In2SnBi in P4mm
functional: r²SCAN+rVV10
formation enthalpy: 0.10 eV/atom

PdTiCl6 in C2
functional: r2SCAN
formation enthalpy: -1.37 eV/atom